Calculated properties

LaRu [Pm-3m] / rev-vdW-DF2 / density of states within about 0.2 eV of the Fermi level 0.758 states/eV per atom / shear modulus (Hill average) 23.99 GPa / Young's modulus (Hill average) 66.66 GPa / elastic constant C11 151.0 GPa / elastic constant C12 74.89 GPa / elastic constant C44 17.47 GPa
rhombohedral CuNb2C [No. 166] / DFT-PBEsol / elastic constant C13 131.5 GPa / elastic constant C33 244.7 GPa / elastic constant C44 95.79 GPa / Poisson's ratio (Hill average) 0.290 / longitudinal speed of sound in a polycrystal 6.251 km/s / transverse speed of sound in a polycrystal 3.401 km/s
orthorhombic W2TaZrSi2 [No. 42] / DFT (r2SCAN) / density of states within about 0.2 eV of the Fermi level 0.709 states/eV per atom / Drude plasma energy (mean over directions) 4.178 eV / resistivity times mean free path, ρλ (mean over directions) 11.69 10⁻¹⁶ Ω m²
Li2CO3 [P63/mcm] / hybrid DFT (HSE06) / lattice constant a 4.592 Å / lattice constant c 5.316 Å / density 2.528 g/cm³ / mean distance to the nearest neighbour 1.569 Å [experiment: Li2CO3 (monoclinic, C2/c): density = 2.111 g/cm³]
orthorhombic SnSi4C [No. 44] / LDA+SOC / density of states within about 0.2 eV of the Fermi level 0.174 states/eV per atom
alpha-quartz SiO2 [P3221], +1% uniaxial strain along [0001] / DFT (r2SCAN) / lowest optical phonon at the zone centre (negative if imaginary) 128.3 cm⁻¹ / mean lattice thermal conductivity at 300 K 6.424 W/(m K) / lattice thermal conductivity across the c axis at 300 K 5.055 W/(m K) / lattice thermal conductivity along the c axis at 300 K 9.163 W/(m K) / mean lattice thermal conductivity at 300 K with a single isotope of each element 6.439 W/(m K) [experiment: unstrained SiO2 (low-quartz, P3121): thermal conductivity = 7.6 W/(m K) (298 K, average over crystal directions); unstrained SiO2 (quartz, P3121): thermal conductivity = 0.0621 W/(cm K) (single crystal, in the basal plane, 300 K, recommended values, high purity), thermal conductivity = 13 W/(m K) (single crystal, along c, 298 K)]
tetragonal NbSbP2O10 [No. 99] / HSE06+BSE / refractive index at 589 nm with excitons 1.952
tetragonal CrBa2SbSO5 [No. 107] / PBEsol+DMFT / largest lasting moment of a d shell in the paramagnet 2.991 μB / largest instantaneous moment of a d shell 3.137 μB
cubic CdSr4 [No. 221] / MS2 / density of states within about 0.2 eV of the Fermi level 1.558 states/eV per atom
CsKRb2Mg4Sb4 [I4mm] / DFT (r2SCAN) / calculated band gap 1.5 eV
Ta2PtPd [Cmmm], +1.5% biaxial strain in the (001) plane, other dimensions held / BEEF-vdW (remark: without LO-TO splitting) / top optical phonon 178 cm⁻¹
hexagonal TiZrBSe [No. 187], lattice parameters set to ZrTiCSe values / DFT-PBEsol / density of states within about 0.2 eV of the Fermi level 0.517 states/eV per atom